DFT results

At the rev-vdW-DF2 level, cesium aluminum gallium sulfide (Cs₂AlGaS₄) (No. 5) (remark: doubtful: it includes the strain energy of another functional's geometry) shows an energy of mixing ΔE_mix (reference states: CsGaS₂ and CsAlS₂, both in space group C2/c) of 1.669 meV per atom.